First-principles data

tetragonal SnMgCs₂Te₄ (space group I4̄2m, #121) by PET-MAD-S 1.6+D3(BJ) (machine-learned potential) -> energy of formation -0.97 eV/atom
triclinic PtIrBaS₅O (space group P1, #1) by SevenNet-0 (machine-learned potential) -> energy of formation -0.67 eV/atom
tetragonal Al₆Cu₂Ni₃Co (space group P4mm, #99) by DFT-r2SCAN -> energy of formation -0.51 eV/atom
trigonal V₅Ba₅O₁₄ (space group P3̄m1, #164) by DFT-r2SCAN -> energy of formation -2.97 eV/atom
UAu2Al2 (space group Cmme) by DFT-r2SCAN (remark: not the ground state; doubtful: it includes the strain energy of another functional's geometry) -> energy of formation -0.53 eV/atom
tetragonal Rh₅Ta₄Mg (space group P4/mmm, #123) by DFT-HSE06 (remark: doubtful: it includes the strain energy of another functional's geometry) -> energy of formation -0.62 eV/atom
Ba2AgSbO6 (space group I4/m) by vdW-DF-cx (remark: doubtful: it includes the strain energy of another functional's geometry) -> energy of formation -1.83 eV/atom
orthorhombic NbCuK₂Se₄ (space group Fddd, #70) by DFT-r2SCAN -> energy of formation -1.11 eV/atom
monoclinic ordered Ga₀.₆Al₀.₄As₀.₆P₀.₂Sb₀.₂ (space group C2, #5) by MACE-MPA-0+D3(BJ) (machine-learned potential) -> energy of formation -0.31 eV/atom
triclinic ordered KSbS₀.₅Te₁.₅ (space group P1, #1) by DFT-HSE06 -> energy of formation -0.62 eV/atom
hexagonal CoRuTa (space group P6₃/mmc, #194) by MACE-MPA-0 (machine-learned potential) -> energy of formation -0.31 eV/atom
rhombohedral V₂Ta₅C₇ (space group R3̄m, #166) by DFT-r2SCAN -> energy of formation -0.67 eV/atom
hexagonal ZnFrAs (space group P6̄m2, #187) by DFT-PBEsol -> energy of formation -0.36 eV/atom
orthorhombic Co₆Fe₅Si (space group Immm, #71) by DFT-HSE06 (remark: doubtful: it includes the strain energy of another functional's geometry) -> energy of formation -0.44 eV/atom
ZrNbMoIr (space group F-43m) by DFT (LDA) (remark: doubtful: it includes the strain energy of another functional's geometry) -> energy of formation -0.42 eV/atom
rhombohedral Ga₃B₂NP₄ (space group R3m, #160) by MACE-MPA-0 (machine-learned potential) -> energy of formation -0.14 eV/atom
orthorhombic InAuLa (space group Pnma, #62) by BEEF-vdW (remark: doubtful: it includes the strain energy of another functional's geometry) -> energy of formation -0.67 eV/atom
orthorhombic FeMnGe (space group Pmmn, #59) by DFT-r2SCAN -> energy of formation -0.16 eV/atom
monoclinic AgLaCaTe₃ (space group P2₁/m, #11) by WC (remark: doubtful: it includes the strain energy of another functional's geometry) -> energy of formation -1.23 eV/atom
monoclinic CuAuSr₂ (space group P2₁/m, #11) by DFT-HSE06 (remark: doubtful: it includes the strain energy of another functional's geometry) -> energy of formation -0.40 eV/atom
tetragonal ordered ZnSn₀.₅Ge₀.₅P₂ (space group I4̄, #82) by DFT-HSE06 -> energy of formation -0.26 eV/atom
TiCo2Se3 (space group P21/m) by rVV10 -> energy of formation -0.52 eV/atom
rhombohedral CdK₂Cs₂P₂ (space group R3̄m, #166) by MS2 (remark: doubtful: it includes the strain energy of another functional's geometry) -> energy of formation -0.36 eV/atom
monoclinic ordered Mg₂Al₀.₅Ga₁.₅Te₂Se₃ (space group Cm, #8) by rev-vdW-DF2 -> energy of formation -0.70 eV/atom